Computed values

| Formula | Space group | Method | Harmonic mean of the directional hole effective masses [mₑ] | Arithmetic mean of the Voigt and Reuss shear moduli [GPa] | Modulus of elasticity (Hill average) [GPa] | Elastic modulus C11 [GPa] | Elastic modulus C12 [GPa] |
|---|---|---|---|---|---|---|---|
| AlBaGaS4 | P4/nbm | DFT (PBEsol) | 0.688 | 19.00 | 48.24 | 59.37 | 17.46 |